Computed values

copper aluminum diselenide (CuAlSe2) [Cm] (lattice parameters set to CuAlS2 values) was studied in r2SCAN meta-GGA, where its mean distance to the nearest neighbour equals 2.251 Å and its mean distance from the Se site to its 4 nearest neighbours equals 2.298 Å.
HfZrB4 [P6/mmm] ((10-10) biaxial strain, ε_∥ = -3%, ε_⊥ = 0) was studied in r2SCAN meta-GGA, where its mean distance to the nearest neighbour equals 2.006 Å, its shortest distance from B to its first shell of neighbours equals 1.776 Å and its longest distance from B to its first shell of neighbours equals 1.825 Å.
NbTi6Mo [P4/mmm] (lattice parameters set to NbW6Mo values) was studied in GGA-PBEsol, where its mean distance to the nearest neighbour equals 2.718 Å and its mean distance from the Ti site to its 8 nearest neighbours equals 2.740 Å.
Within r2SCAN meta-GGA, Ba2IrO4 [I4/mmm] (lattice parameters set to Sr2IrO4 values) is found to have a mean distance to the nearest neighbour of 2.116 Å and a mean distance from the Ba site to its 9 nearest neighbours of 2.705 Å.
Ga4P3N [Pm-3m] (lattice parameters set to Ga4As3N values) was studied in r2SCAN meta-GGA, where its mean distance to the nearest neighbour equals 2.564 Å and its mean distance from the P site to its 6 nearest neighbours equals 2.564 Å.
Within r2SCAN meta-GGA, TaCoPtAl5 [Pmm2] (lattice parameters set to TaCoNiAl5 values) is found to have a mean distance to the nearest neighbour of 2.565 Å and a mean distance from the Pt site to its 12 nearest neighbours of 2.703 Å.
MgCd2Cl6 [C2/m] (on the lattice of MgZn2Cl6) was studied in r2SCAN+rVV10, where its mean distance to the nearest neighbour equals 2.519 Å and its mean distance from the Cd site to its 6 nearest neighbours equals 2.580 Å.
AlNF [C2/m] (on the lattice of InNF) was studied in rVV10, where its mean distance to the nearest neighbour equals 1.670 Å and its mean distance from the Al site to its 5 nearest neighbours equals 2.575 Å.